## Ca2LiCdGa6 (P-4m2), 1 + 1 superlattice
PET-MAD-S 1.6 (machine-learned potential) results
G_H: 34.06 GPa
VRH Young's modulus: 84.09 GPa
Poisson's ratio ν_H in the Hill approximation: 0.234
longitudinal sound velocity v_l (polycrystalline): 4.386 km/s
polycrystalline transverse sound velocity: 2.583 km/s
Θ_D (elastic): 313.4 K

## Au₂WTaZr₄ (P4/mmm, tetragonal), (1,1) superlattice
SevenNet-l3i5 (machine-learned potential) results
volume per atom: 20.3 Å³ per atom

## V₄Hf₂AsP (Amm2, orthorhombic), (1,1) superlattice
PET-MAD-S 1.6 (machine-learned potential) results
heat of formation: -0.70 eV/atom

## LaBrClI (Pm), 1 + 1 superlattice
revTPSS results
remark: doubtful: it includes the strain energy of another functional's geometry
heat of formation: -2.12 eV/atom

## BiCu₂Ca₂Sb (P4̄m2, tetragonal), (1,1) superlattice
WC results
remark: doubtful: it includes the strain energy of another functional's geometry
heat of formation: -0.58 eV/atom

## Ir₂LiSi (Fm3̄m, cubic)
r2SCAN+rVV10 results
electronic density of states near the Fermi level (within about 0.4 eV): 0.266 states/eV per atom

## SnPbSe₂, nanosheet
HISS results
remark: doubtful
IP: 6.40 eV

## Ca2HfTiSb4 (P21/m), 2 + 2 superlattice
PET-OMat-S (machine-learned potential) results
heat of formation: -0.67 eV/atom